DFT results

Compound  Symmetry  Method  Energy of formation [eV per atom]  measured
WO3  P4/nmm  PBE  -2.16  WO3 (P21/c): formation enthalpy = -195.7 kcal/mol (298 K)
Co3NiCu3Hg  P-6m2  PBEsol  0.23  -
CdMgTe2  P3m1  PBEsol+D3(BJ)  -0.47  -
Hg2ZnSTe2  P3m1  PET-OMat-S (machine-learned potential)  -0.21  -